Simulation summary

SrPd2CdAl (#119)
functional: DFT-PBEsol
bulk modulus: 78 GPa

CaSbAsO6 (#162), fixed SrSbAsO6 cell
functional: OFR2
electron effective mass: 0.45 m₀

PtCuNi2Al4 (#38)
functional: MACE-MPA-0 (machine-learned potential)
remark: doubtful: it relaxed to a cell whose proportions differ from the given one's by over 8%
softest optical mode frequency at q = 0 (negative if unstable): 84.09 cm-1

Ti3Cu2Ga3 (#189)
functional: SCAN
mean density of states in a window of roughly ±0.2 eV centred on EF: 0.698 states/eV per atom

ordered Cs0.5K0.5HI2 (#97)
functional: DFT-HSE06
theoretical density: 3.485 g/cm3
nearest-neighbor distance averaged over all atoms: 2.405 Å
cell parameter a: 8.275 Å
unit cell dimension c: 9.487 Å
average distance from the I site to the atoms in its nearest-neighbour shell: 1.906 Å

Gd2S3-type Y2O3, -2% uniaxial deformation along [010]
functional: DFT-HSE06
calculated electronic band gap: 4.31 eV
lab value: unstrained Y2O3 (Ia-3): band gap 5.8 eV

Mn2AgAl3 (#123), uniaxially strained by -4.5% along [001], zero transverse strain
functional: DFT-r2SCAN
mean density of states in a window of roughly ±0.2 eV centred on EF: 0.358 states/eV per atom
DOS spin polarization near EF: 1.39 %
maximum local spin moment: 2.923 μB

Zn2Cd3S3Se2 (Imm2)
functional: DFT-PBEsol
formation energy from the elements: -0.64 eV per atom

TiSn3S7Se (#160), -1% uniaxial deformation along [0001]
functional: PET-MAD-S 1.6 (machine-learned potential)
elastic strain energy: 0.675 meV per atom
uniaxial stress σ (positive in tension): -0.907 GPa

Ag2GaBSe4 (Ama2)
functional: PET-MAD-S 1.6 (machine-learned potential)
remark: doubtful: it relaxed to a cell whose proportions differ from the given one's by over 8%
volume: 23.4 A^3/atom

Fe2Pt5Zn (I4/mmm), spins alternating (001) planes
functional: DFT-r2SCAN
cell parameter a: 3.892 Å
unit cell dimension c: 15.18 Å
theoretical density: 16.64 g/cm3
nearest-neighbor distance averaged over all atoms: 2.663 Å

Cr3Fe (P63/mmc)
functional: DFT-PBEsol
formation energy from the elements: 0.28 eV per atom